First-principles data

Q: What does HSE06 hybrid DFT give for near-interface C_O plus H in an a-Al₂O₃/a-InGa₃Zn₂O₈ stack (1.8 Å from interface 1 on the amorphous InGa₃Zn₂O₈ side) (remark: one site in one model; a metastable level; the glass itself may hold the carrier; the passivant doesn't stay bonded at the defect; includes a wider rearrangement of the stack; an unsure charge correction; its depth differs with its charge; this method missed its lab check)?
A: The transition level above valence band of amorphous InGa3Zn2O8 (+4/+3) is 2.19 eV.

Task: estimate the HISS result for extra F atom at an interstitial site near the amorphous HfO₂/amorphous InGa₃Zn₂O₈ interface (depth of 5.4 Å in amorphous InGa₃Zn₂O₈ from interface 1, 1 Ga neighbor(s) in charge state +1, 2 Zn neighbor(s) in charge state -1) (remark: one site in one model; a metastable level in HSE06; the glass itself may hold the carrier; includes a wider rearrangement of the stack; involves a charge at which the stack's own anions bond to each other; the defect moves or rebonds away from this site; the same calculation in HSE06 missed its lab check).
Answer: transition level above valence band of amorphous InGa3Zn2O8 (+1/0) 3.17 eV